Computed values

- W7Ta (Pm-3), substitutional hafnium impurity at the tantalum site (HfTa), 1 out of 8: OFR2 (remark: doubtful) average DOS within approximately ±0.4 eV of the Fermi level 0.520 states/eV per atom